{"formula": "GeRa₂Se₂Te₂", "sg": "#11", "xc": "r²SCAN+rVV10", "germanium electric field gradient (Vzz) [×10²¹ V/m²]": 1.68, "EFG asymmetry parameter η at the Ge site": 0.63, "Ge quadrupolar coupling constant CQ (absolute value) [MHz]": 7.98, "highest NQR transition frequency for Ge [MHz]": 1.29, "selenium electric field gradient (Vzz) [×10²¹ V/m²]": 32.7, "EFG asymmetry parameter η at the Se site": 0.03}
{"formula": "Nb₄Ta₅V", "sg": "#123", "xc": "DFT (r2SCAN)", "shear elastic modulus [GPa]": 49.9, "Young's modulus [GPa]": 137, "Poisson ratio": 0.37, "ρ_calc [g/cm³]": 12.5, "bulk modulus [GPa]": 180, "universal elastic anisotropy (AU)": 0.10}
{"formula": "PdY₆Zn₅", "sg": "#71", "xc": "DFT (r2SCAN)", "unscreened plasma energy of the conduction electrons [eV]": 3.27, "minimum Drude plasma frequency over polarization directions [eV]": 3.05, "ħω of the lowest plasmon [eV]": 12.49, "Q_LSP (−ε′/ε″) at 633 nm": 0.01, "solar absorptance at zero transmittance [%]": 46, "T_lum (film thickness 10 nm) [%]": 33}
{"formula": "Mo₂NiP₄V", "sg": "#164", "xc": "DFT (r2SCAN)", "NN Ni–P separation [Å]": 2.28, "NN V–P separation [Å]": 2.42, "NN Mo–P separation [Å]": 2.44}
{"formula": "F₆MgSi", "sg": "#148", "xc": "DFT (r2SCAN)", "in-plane (ab) hole effective mass [mₑ]": 12, "c-axis hole effective mass [mₑ]": 7.9}
{"formula": "Li(O2)4", "sg": "R-3m", "xc": "r²SCAN+rVV10", "convex hull distance ΔE_hull [meV atom⁻¹]": 43, "cohesive energy of the solid [eV per atom]": 3.07, "ρ_calc [g/cm³]": 2.15}
{"formula": "Br₆IrRbTl₂", "sg": "#59", "xc": "r²SCAN+rVV10", "occupied Ir 5d band center relative to the valence band maximum [eV]": -2.11, "bromine 4p occupation number per atom": 5.4, "occupied Br 4p band center relative to the valence band maximum [eV]": -2.48}
{"formula": "Sr₂YZn₆", "sg": "#191", "xc": "DFT (r2SCAN)", "mean Bader basin volume V_Bader of Sr [Å³]": 19.4, "mean Bader basin volume V_Bader of Y [Å³]": 18.4, "mean Bader basin volume V_Bader of Zn [Å³]": 24.9}
{"formula": "Cs₂S₂SeSi", "sg": "#12", "xc": "r²SCAN+rVV10", "average Cs Bader charge [e]": 0.81, "average Si Bader charge [e]": 2.56, "average Se Bader charge [e]": -1.33, "average S Bader charge [e]": -1.43}
{"formula": "C40H26K2O8", "sg": "C2/c", "xc": "r²SCAN+rVV10", "electron density-of-states effective mass [mₑ]": 11, "conduction-band effective DOS at 300 K [cm⁻³]": 8.8e+20, "energy separation to the next conduction band [eV]": 0.00, "effective hole mass [mₑ]": 26, "density of states effective mass of holes [mₑ]": 15, "effective valence band density of states (300 K) [cm⁻³]": 1.4e+21}
{"formula": "GeO₆SiSn", "sg": "#149", "xc": "hybrid DFT (HSE06)", "calculated minimum vertical gap between the valence and conduction bands [eV]": 4.27, "calculated band gap including spin-orbit coupling [eV]": 4.21, "calculated minimum direct band gap with spin-orbit coupling [eV]": 4.28}
{"formula": "SrCaMg2Si2", "sg": "P-3m1", "xc": "DFT (r2SCAN)", "bulk modulus [GPa]": 45}